ωB97X-D3(BJ) predicts that the transition state of the gas-phase abstraction Ru(Me-amd)2(CO)2 + CH3 → Ru(CH3NC(CH2)NCH3)(Me-amd)(CO)2 + CH4 (doublet path; Me-amd: N,N'-dimethylacetamidinate) has a length of the C-H bond being cleaved of 1.30 Å, a Mayer bond order (MBO) of the C–H bond being broken of 0.55, a C-H distance (forming bond) of 1.39 Å and a Mayer bond order of the incipient C···H bond of 0.50.